DFT results

r²SCAN gives platinum dialuminide (PtAl2) [Fm-3m, #225] (fluorite, sheared on the (111) plane in the [-1-12] direction, all other stresses relaxed to zero) a length of the most stretched Al–Al bond at 0% shear strain of 2.949 Å, a length of the most stretched Al–Al bond at 1.4% shear strain of 2.981 Å, a length of the most stretched Al–Al bond at 3.5% shear strain of 3.030 Å, a length of the most stretched Al–Al bond at 7% shear strain of 3.129 Å and a length of the most stretched Al–Al bond at 8.8% shear strain of 3.187 Å.